{"formula": "Ga2TeSe", "sg": "Pnma", "case": "sheet, layer count 2", "xc": "HSE06+D3", "average nearest-neighbor distance [Å]": 2.500, "thickness d from the bottommost to the topmost atom [Å]": 13.74, "average interlayer distance d [Å]": 8.603}